Calculated properties

formula; system; functional; remark; result
Ge(110) with a monolayer of F (one on each outermost Ge atom); "etch step (*Ge)GeF3 + *Ge-F → *Ge + *Ge + GeF4(g) (GeF4 leaving, with a neighbour's F; once the site has reacted with 2 F2), A_cell = 1.36 nm²"; r²SCAN+rVV10; "this method missed its lab check on barriers; may include the relief of strain in an etched pit; other bonds change too"; reverse barrier (from the adsorbed products) 0.09 eV
α-cristobalite SiO2(101) slab terminated by 4.9 single Si–OH groups per nm² of surface; "etch step (*O)SiF3 + HCl(g) + NH3(g) → *OH + NH3(g) + SiClF3(g) (HCl breaking the last Si-O back bond, with NH3 as the proton's relay; once the site has reacted with 2 HF), A_cell = 1.63 nm²"; rev-vdW-DF2//r²SCAN+rVV10; "r2SCAN+rVV10 missed its lab check on barriers; a higher saddle may lie on the way; the saddle covers only a later part of the step; the saddle covers only part of the step"; reverse barrier (from an intermediate) 0.47 eV
Si0.5Ge0.5(100)-2×1 with one Cl saturating the dangling bond of each dimer atom; "etch step (*Si)GeCl3 + *Si-Cl → *Si-*Si + GeCl4(g), where the two that stay were already bonded before the step (GeCl4 leaving, with a neighbour's Cl; once the site has reacted with 2 HCl), reaction site: Ge, initial bonds to Cl: 2.15, 2.16 and 2.16 Å, to Si: 2.45 Å, bond broken: 2.45 Å, cell area: 1.22 nm²"; r²SCAN+rVV10; "this method missed its lab check on barriers; a higher saddle may lie on the way; includes the strain of a crowded layer; may include the relief of strain in an etched pit; one random arrangement of the alloy; the saddle covers only part of the step"; reverse barrier (from the adsorbed products) 0.19 eV
a-Si3N4 surface at coverages of 4.3 nm⁻² for NH2 and 4.3 nm⁻² for NH; etch step (*N)3Si(NH2) + HF(g) + H2O(g) → (*N)2SiF(NH2) + *NH + H2O(g) (HF breaking the Si-N back bond, with H2O as the proton's relay), initial d(Si-N) = 1.73, 1.73, 1.79, 1.79 Å at the reacting Si, 1.79 Å bond broken, cell area 1.16 nm²; HSE06-D3(BJ)//r²SCAN+rVV10; "r2SCAN+rVV10 missed its lab check on barriers; a higher saddle may lie on the way; a lower path may exist; its edge-sharing tetrahedra may be unusually reactive; one patch of a glass that a learned potential made; one site of one small amorphous model; the product has a lower form; the surface is metastable, as it has a lower form"; reverse barrier (from the adsorbed products) 0.66 eV